According to PBEsol + SOC, SnNb2 [I4/mmm, #139] has a ħω_p of 4.0 eV, a square root of the mean-square Fermi velocity of 0.49 ×10⁶ m/s, a N_↑(E_F) + N_↓(E_F) of 0.48 per eV per atom, an electron-phonon interaction constant λ_el-ph of 0.30, an electron–phonon transport coupling constant λ_tr of 0.34 and a λ_tr-weighted median phonon energy of 21 meV.
According to HSE06 + SOC, mobile electrons in Cu2C3N3H3I2 [Cmc2_1, #36] has a Seebeck coefficient at 900 K and a carrier concentration of 1e+18 cm⁻³ of -760 μV/K, a Seebeck coefficient at 900 K and a carrier concentration of 1e+19 cm⁻³ of -562 μV/K, a Seebeck coefficient at 900 K and a carrier concentration of 1e+20 cm⁻³ of -363 μV/K and a Seebeck coefficient at 900 K and a carrier concentration of 1e+21 cm⁻³ of -166 μV/K.
At the r²SCAN level, Ca3SrS4 [Cmmm, #65] shows a position of the strongest infrared absorption band of 204 cm⁻¹, an intensity of the strongest infrared line of 907 km/mol, a sum of IR intensities of 3373 km/mol and an ω_LO,max of 336 cm⁻¹.
At the r²SCAN level, Ca2ZrSi4O12 [P21/m] shows a phonon free energy F_ph(50 K) of 87 meV atom⁻¹, a phonon free energy F_ph(100 K) of 86 meV atom⁻¹, a phonon free energy F_ph(200 K) of 78 meV atom⁻¹, a phonon free energy F_ph(298 K) of 64 meV atom⁻¹, a phonon free energy F_ph(600 K) of -12 meV atom⁻¹ and a phonon free energy F_ph(1000 K) of -164 meV atom⁻¹.